DFT results

RhCo(10-11) slab (R-3m), 4.5 Å film by DFT (PBEsol) => surface energy 2.5 J/m²
GdGa3O6 (R3) by DFT-LDA => largest spin moment on one atom 6.779 μB